Computed values

According to rev-vdW-DF2//r²SCAN+rVV10, a neutral Se atom on Sb's site in GaSb(110) clean surface (1.58 nm² cell) (remark: r2SCAN+rVV10 missed its lab check; may include the trapping of the dopant's carrier) has a ΔE_seg from layer 6 to the surface layer, negative when the atom prefers the surface layer of -0.52 eV, an E(layer 2) − E(layer 6) of -0.18 eV, an energy change on moving the atom from the sixth layer to the third layer of 0.00 eV and an E_seg, 6th → 4th layer (negative if favorable) of -0.07 eV.

At the rev-vdW-DF2//r²SCAN+rVV10 level, a neutral N atom on Sb's site in AlSb(110) clean surface (1.61 nm² cell) (remark: r2SCAN+rVV10 missed its lab check) shows a ΔE_seg from layer 6 to the surface layer, negative when the atom prefers the surface layer of -0.74 eV, an E(layer 2) − E(layer 6) of -0.56 eV, an energy change on moving the atom from the sixth layer to the third layer of 0.04 eV and an E_seg, 6th → 4th layer (negative if favorable) of -0.09 eV.

At the rev-vdW-DF2//r²SCAN+rVV10 level, a neutral Ga atom on In's site in InSb(110) clean surface (1.80 nm² cell) (remark: r2SCAN+rVV10 missed its lab check) shows a ΔE_seg from layer 6 to the surface layer, negative when the atom prefers the surface layer of 0.07 eV, an E(layer 2) − E(layer 6) of 0.02 eV, an energy change on moving the atom from the sixth layer to the third layer of -0.02 eV and an E_seg, 6th → 4th layer (negative if favorable) of 0.00 eV.

According to RPBE//r²SCAN+rVV10, a neutral As atom on Sb's site in GaSb(110) clean surface (1.58 nm² cell) (remark: r2SCAN+rVV10 missed its lab check) has a ΔE_seg from layer 6 to the surface layer, negative when the atom prefers the surface layer of 0.11 eV, an E(layer 2) − E(layer 6) of -0.02 eV, an energy change on moving the atom from the sixth layer to the third layer of 0.06 eV and an E_seg, 6th → 4th layer (negative if favorable) of -0.01 eV.

According to RPBE//r²SCAN+rVV10, a neutral Be atom on In's site in InP(110) clean surface (1.47 nm² cell) (remark: r2SCAN+rVV10 missed its lab check; may include the trapping of the dopant's carrier) has a ΔE_seg from layer 6 to the surface layer, negative when the atom prefers the surface layer of 0.07 eV, an E(layer 2) − E(layer 6) of 0.06 eV, an energy change on moving the atom from the sixth layer to the third layer of -0.02 eV and an E_seg, 6th → 4th layer (negative if favorable) of -0.01 eV.

At the rev-vdW-DF2//r²SCAN+rVV10 level, a neutral Zn atom on Ga's site in GaSb(110) clean surface (1.58 nm² cell) (remark: r2SCAN+rVV10 missed its lab check) shows a ΔE_seg from layer 6 to the surface layer, negative when the atom prefers the surface layer of 0.07 eV, an E(layer 2) − E(layer 6) of 0.03 eV, an energy change on moving the atom from the sixth layer to the third layer of 0.02 eV and an E_seg, 6th → 4th layer (negative if favorable) of 0.00 eV.

According to rev-vdW-DF2//r²SCAN+rVV10, a neutral In atom on Ge's site in H-covered Ge(110) (1.36 nm² cell) (remark: r2SCAN+rVV10 missed its lab check) has a ΔE_seg from layer 6 to the surface layer, negative when the atom prefers the surface layer of 0.03 eV, an E(layer 2) − E(layer 6) of -0.05 eV, an energy change on moving the atom from the sixth layer to the third layer of 0.01 eV, an E_seg, 6th → 4th layer (negative if favorable) of -0.01 eV and a segregation energy from layer 6 to the outermost layer, with the receiving site's H lost to the gas phase as ½ H2 (negative values favour segregation) of -0.16 eV.

At the r²SCAN+rVV10 level, a neutral B atom on In's site in clean InP(110) (1.47 nm² cell) (remark: this method missed its lab check) shows a ΔE_seg from layer 6 to the surface layer, negative when the atom prefers the surface layer of -0.51 eV, an E(layer 2) − E(layer 6) of -0.31 eV, an energy change on moving the atom from the sixth layer to the third layer of -0.10 eV and an E_seg, 6th → 4th layer (negative if favorable) of -0.05 eV.

At the rev-vdW-DF2//r²SCAN+rVV10 level, a neutral O atom on As's site in AlAs(110) clean surface (1.36 nm² cell) (remark: r2SCAN+rVV10 missed its lab check; includes a rearrangement of the surface; the dopant has lost some of that site's bonds) shows a ΔE_seg from layer 6 to the surface layer, negative when the atom prefers the surface layer of -1.07 eV, an E(layer 2) − E(layer 6) of -0.60 eV, an energy change on moving the atom from the sixth layer to the third layer of 0.02 eV and an E_seg, 6th → 4th layer (negative if favorable) of -0.10 eV.